DFT results

Neutral interstitial S (S$_{\mathrm{i}}$) in 1T-HfS$_2$ (27-atom supercell, S-rich conditions) was studied in PBE+D3(BJ), where its defect formation energy equals 1.56 eV.
A neutral vacant Al site (Vac$_{\mathrm{Al}}$) (next to 8 Al and 4 Nb) in tetragonal ordered Ta$_{0.5}$Nb$_{0.5}$Al$_3$ (P4/mmm) (32-atom cell, chemical potentials of the pure elements) was studied in GGA-PBEsol (remark: doubtful: it includes the strain energy of another functional's geometry), where its defect formation energy equals 2.35 eV.
A neutral Cu vacancy in AgCuAl2 (P2/m) (32-atom cell, from the pure elements) was studied in MACE-MPA-0 (machine-learned potential), where its defect formation energy equals 0.61 eV.
Within GGA-PBEsol, a neutral In vacancy in InAlN2 (I-42d) (32-atom cell, from the pure elements) is found to have a defect formation energy of 5.74 eV.
Within GGA-PBE, a neutral P vacancy in InB2P2As (I-4m2) (30-atom cell, from the pure elements) (remark: doubtful: it includes the strain energy of another functional's geometry) is found to have a defect formation energy of 0.87 eV.
Within r2SCAN+D3(BJ), neutral interstitial N (N$_{\mathrm{i}}$) in trigonal scandium aluminum indium nitride (Sc$_3$AlIn$_2$N$_6$) (P31m) (36-atom cell, chemical potentials of the pure elements) (remark: doubtful: it includes the strain energy of another functional's geometry) is found to have a defect formation energy of 3.22 eV.
A neutral vacant Cu site (Vac$_{\mathrm{Cu}}$) (site 2 of 3) in monoclinic tin copper oxide (SnCuO$_2$) (Pm) (24-atom cell, chemical potentials of the pure elements) was studied in MACE-MPA-0 (machine-learned potential), where its defect formation energy equals 1.18 eV.
Within PBE+D4, a neutral vacant Ga site (Vac$_{\mathrm{Ga}}$) (site 2 of 3) in trigonal Al$_3$Ga$_3$PSb$_5$ (P3m1) (36-atom cell, chemical potentials of the pure elements) (remark: doubtful) is found to have a defect formation energy of 1.79 eV.
A neutral Ge vacancy (next to 1 Pb and 3 Si) in PbSiGe2 (P3m1) (32-atom cell, from the pure elements) was studied in GGA-PBE, where its defect formation energy equals 0.49 eV.
Within PET-OMat-S (machine-learned potential), a neutral Cu vacancy (site 1 of 2) in Cu3PS4 (Pmn21) (32-atom cell, from the pure elements) is found to have a defect formation energy of 0.16 eV.
Within RPBE, a neutral Ge-on-Si antisite (site 2 of 2) in Ge3Si (P3m1) (32-atom cell, Si-rich) (remark: doubtful: it includes the strain energy of another functional's geometry) is found to have a defect formation energy of -0.06 eV.
Within r²SCAN, neutral interstitial Pb (Pb$_{\mathrm{i}}$) in monoclinic Pb$_7$S$_2$Te$_5$ (C2/m) (42-atom cell, chemical potentials of the pure elements) (remark: doubtful: it includes the strain energy of another functional's geometry) is found to have a defect formation energy of 3.02 eV.
A neutral Li antisite on the Zn site (Li$_{\mathrm{Zn}}$) (10-fold site) in rhombohedral ordered LiZnP$_{0.5}$As$_{0.5}$ (R3m) (+1.2% biaxial strain in the (0001) plane (cubic {111}), 24-atom supercell, referenced to the pure elements) was studied in GGA-PBE, where its defect formation energy equals -0.18 eV.
A neutral Se antisite on the S site (Se$_{\mathrm{S}}$) (site 7 of 7) in trigonal ordered TaWS$_{3.5}$Se$_{0.5}$ (P3m1) (36-atom cell, chemical potentials of the pure elements) was studied in PBE+D3(BJ), where its defect formation energy equals 0.61 eV.
Within GGA-PBE, neutral Cu at an interstitial site (Cu$_{\mathrm{i}}$) in monoclinic ordered LuTa$_{0.5}$Nb$_{0.5}$O$_4$ (P2) (24-atom cell, chemical potentials of the pure elements) is found to have a defect formation energy of 4.10 eV.
A neutral vacant Mo site (Vac$_{\mathrm{Mo}}$) in hexagonal hafnium molybdenum nitride (HfMoN$_2$) (P$\bar{6}$m2) (32-atom cell, chemical potentials of the pure elements) was studied in PET-OMAD-S (machine-learned potential), where its defect formation energy equals -0.03 eV.
Within LDA, a neutral Mo antisite on the W site (Mo$_{\mathrm{W}}$) (site 2 of 2) in orthorhombic tungsten molybdenum nitride (W$_2$MoN$_3$) (Amm2) (30-atom cell, chemical potentials of the pure elements) (remark: doubtful: it includes the strain energy of another functional's geometry) is found to have a defect formation energy of -0.50 eV.
Neutral interstitial La (La$_{\mathrm{i}}$) in rhombohedral lanthanum molybdenum sulfide (LaMo$_6$S$_8$) (R$\bar{3}$) (30-atom cell, chemical potentials of the pure elements) was studied in SevenNet-l3i5 (machine-learned potential), where its defect formation energy equals -0.61 eV.
A neutral Se antisite on the Te site (Se$_{\mathrm{Te}}$) (site 1 of 3) in trigonal ordered MoSe$_{0.5}$Te$_{1.5}$ (P$\bar{3}$m1) (36-atom cell, chemical potentials of the pure elements) was studied in rev-vdW-DF2, where its defect formation energy equals -0.61 eV.
Neutral C at an interstitial site (C$_{\mathrm{i}}$) in δ-HfN (32-atom supercell, Hf-rich conditions) was studied in GGA-PBEsol (remark: doubtful: it includes the strain energy of another functional's geometry), where its defect formation energy equals 3.85 eV.
A neutral vacant Bi site (Vac$_{\mathrm{Bi}}$) (4-fold site) in a sheet of Bi$_2$OSe$_2$ (20-atom cell, chemical potentials of the pure elements) was studied in r²SCAN (remark: doubtful: it includes the strain energy of another functional's geometry), where its defect formation energy equals 3.69 eV.
Neutral H at an interstitial site (H$_{\mathrm{i}}$) in tetragonal cadmium arsenide (CdAs$_2$) (I4$_1$22) (24-atom supercell, As-rich conditions) was studied in r²SCAN, where its defect formation energy equals 1.19 eV.
A neutral Si antisite on the Cd site (Si$_{\mathrm{Cd}}$) in orthorhombic ZnCdSiO$_4$ (I2$_1$2$_1$2$_1$) (28-atom cell, chemical potentials of the pure elements) was studied in GGA-PBEsol, where its defect formation energy equals 0.61 eV.
Within GGA-PBEsol, a neutral vacant Mo site (Vac$_{\mathrm{Mo}}$) (site 2 of 2) in trigonal MoSiC$_2$ (P3m1) (32-atom cell, chemical potentials of the pure elements) is found to have a defect formation energy of 3.72 eV.
Within LDA, a neutral vacant Sb site (Vac$_{\mathrm{Sb}}$) (next to 4 In) in trigonal indium gallium antimonide (In$_2$GaSb$_3$) (P3m1) (24-atom cell, chemical potentials of the pure elements) is found to have a defect formation energy of 2.21 eV.
Within SevenNet-0 (machine-learned potential), a neutral S interstitial in Cd3Hg2S4Se (Cm) (30-atom cell, from the pure elements) is found to have a defect formation energy of 0.95 eV.
Within PET-OMat-S (machine-learned potential), a neutral vacant Se site (Vac$_{\mathrm{Se}}$) (next to 3 W) in trigonal SnWS$_2$Se$_2$ (P3m1) (24-atom cell, chemical potentials of the pure elements) (remark: doubtful: it includes the strain energy of another functional's geometry) is found to have a defect formation energy of 3.49 eV.
A neutral vacant N site (Vac$_{\mathrm{N}}$) (site 2 of 6) in monoclinic ordered Ga$_{0.5}$Al$_{0.5}$N (Cm) (24-atom cell, chemical potentials of the pure elements) was studied in SevenNet-l3i5 (machine-learned potential), where its defect formation energy equals 4.20 eV.
Within PBE+D3(BJ), a neutral vacant Hf site (Vac$_{\mathrm{Hf}}$) in trigonal ordered Hf$_{0.5}$Zr$_{0.5}$STe (P3m1) (24-atom cell, chemical potentials of the pure elements) is found to have a defect formation energy of 4.74 eV.
Within PET-OMAD-S (machine-learned potential), a neutral vacant Mo site (Vac$_{\mathrm{Mo}}$) in trigonal ordered W$_{0.75}$Mo$_{0.25}$N (P3m1) (32-atom cell, chemical potentials of the pure elements) is found to have a defect formation energy of 2.17 eV.
Within PET-OMat-S (machine-learned potential), a neutral vacant N site (Vac$_{\mathrm{N}}$) (site 1 of 2) in β-Si$_3$N$_4$ (P6$_3$/m) (28-atom supercell, Si-rich conditions) is found to have a defect formation energy of 2.69 eV.
Neutral N at an interstitial site (N$_{\mathrm{i}}$) in hexagonal Ti$_6$SeS$_5$ (P$\bar{6}$m2) (36-atom cell, chemical potentials of the pure elements) was studied in GGA-PBEsol, where its defect formation energy equals 1.23 eV.